Sn4S5 (space group No. 87) by r²SCAN+rVV10 => volume 24 Å³ per atom